First-principles data

Formula  Space group  Theory  Result
La3YAl4  P4/mmm  r2SCAN  yttrium electric field gradient (Vzz) 2.76 ×10²¹ V/m²; (Vxx − Vyy)/Vzz at the Y site 0.00
rhombohedral Na3VO4·3H2O  R3  r2SCAN  C15 7.9 GPa
Cs3InCr2Cl9  P-3m1  r2SCAN+U+rVV10  E_f -1.75 eV/atom
orthorhombic MnRh5Zn6  Immm  r2SCAN  bulk resistivity times mean free path along the axis where the product is largest 18.9 ×10⁻¹⁶ Ω m²
Cu2GeTe3  P1  r2SCAN+rVV10  minimum copper–tellurium bond distance d_min 2.52 Å; minimum germanium–tellurium bond distance d_min 2.61 Å
trigonal HfTiC  P3m1  r2SCAN  hafnium electric field gradient (Vzz) 4.28 ×10²¹ V/m²; (Vxx − Vyy)/Vzz at the Hf site 0.00; absolute value of the nuclear quadrupole coupling constant of hafnium 349 MHz; highest-frequency Hf NQR line 74.7 MHz; titanium electric field gradient (Vzz) 0.61 ×10²¹ V/m²; (Vxx − Vyy)/Vzz at the Ti site 0.00
monoclinic SrPu2O8  C2/m  r2SCAN shifted to the HSE06 gap  n(0) 2.13; high-frequency dielectric constant 4.54; refractive index at a wavelength of 589 nm 2.29; zero-frequency electronic birefringence Δn(0) 0.476; birefringence (λ = 589 nm) 0.662; absorption threshold for vertical transitions at α = 1 μm⁻¹ 2.73 eV
monoclinic K2Pt(CO3)2  C2/m  r2SCAN  occupation n_2p per O atom 4.7; centroid of the occupied O 2p PDOS (E_VBM = 0) -4.54 eV